First-principles data

| formula | space group | case | theory | remark | result |
|---|---|---|---|---|---|
| AsNb₂P | Imm2 | - | DFT-PBEsol | - | density of states within about 0.4 eV of the Fermi energy 0.275 states/eV per atom; shear modulus (VRH average) 107.8 GPa; isotropic Young's modulus in the Voigt–Reuss–Hill (VRH) scheme 272.0 GPa; ν_VRH 0.261 |
| Sn3ZnO4 | Amm2 | - | PBE+D3(BJ) | - | static dielectric constant ε0 16.1 |
| HfSeTe | P3m1 | neutral vacant hafnium site, 27-atom cell, from the pure elements | optB88-vdW | doubtful: it includes the strain energy of another functional's geometry | E_form 4.32 eV |
| In3Al2P5 | Imm2 | neutral Al vacancy, 30-atom cell | DFT-PBEsol | - | average outward movement of the atoms coordinating the defect site -0.231 Å; maximum displacement of a host atom from its unrelaxed position 0.386 Å |
| Pb2WO5 | C2/m | - | DFT-r2SCAN | - | volume per atom 17.4 Å³ per atom |
| wurtzite SZn | - | (101̄0)-oriented surface, 13.1 Å film | DFT-r2SCAN | - | average nearest-neighbor distance 2.288 Å; height difference between the highest and lowest nuclei in the film 11.28 Å; shortest interatomic distance d_min 2.203 Å |
| BaMn₂Sb₂ | I4/mmm | (101)-oriented surface, 4.2 Å film | DFT-r2SCAN | not the ground state | density of states within about 0.2 eV of the Fermi energy 0.439 states/eV per atom; electron spin polarization in an energy window around EF 15.15 %; highest spin moment of any atom 3.774 μ_B |
| rutile-type O₂Zr | - | (001)-oriented surface, 8.2 Å film | DFT-PBE | - | average nearest-neighbor distance 2.020 Å; height difference between the highest and lowest nuclei in the film 6.469 Å; shortest interatomic distance d_min 1.966 Å |